Calculated properties

With detailed balance with unit sticking on r²SCAN+rVV10//rev-vdW-DF2, we obtain for HCOOH adsorbed on Co(0001) (remark: the same calculation in rev-vdW-DF2 missed its lab check on binding energies) a log10 k_des(200 °C) in s⁻¹ of 8.3, a log10 k_des(300 °C) in s⁻¹ of 9.6 and a log10 k_des(400 °C) in s⁻¹ of 10.6.
With BEEF-vdW on rescaled rev-vdW-DF2 geometries, we obtain for In substituting for one Si atom at a depth of 4.2 Å in Si-terminated TaSi₂(101̄2) (remark: the same calculation in rev-vdW-DF2 missed its lab check on pure metals) a substitutional incorporation energy (In source: gaseous InH₃ minus 3/2 H₂, Si sink: crystalline Si) of 0.19 eV.
Calculations on the Σ11 (113)[1-10] symmetric tilt grain boundary in rock-salt TiN with r²SCAN yield a radius of the largest interstitial hole, to the nearest nucleus of 2.31 Å.
With r²SCAN+rVV10, we obtain for the band of the symmetric Ge-Si stretch of Si bonded to two Cl and two Ge (mixed with the symmetric Si-Cl stretch of Cl bonded to Si; motion of the slab's own bonds; one mode per cell) at the reacting site after the step SiCl2(g) → SiCl2* (at the two atoms of one dimer (bare Ge and bare Ge)) on H/Si(001)-(2×1) (fully covered apart from the reacting sites) (2.4 nm² cell) (remark: the product may have lower forms; less sure, as it couples to atoms that were held) a relative weight of the specified vibration in the band of 47 %.